Computed values

## a single W adatom on Ta(110) with Zr in a quarter of its top layer
r²SCAN+rVV10 results
remark: the slab's magnetism may be an artefact; the added element's arrangement is assumed
distance to the nearest Ta atom (at its lowest site): 2.51 Å
height above the clean surface's outermost atom (at its lowest site): 1.40 Å
Bader charge (at its lowest site): -0.80 e
magnitude of its Hirshfeld spin moment (at its lowest site): 0.00 μB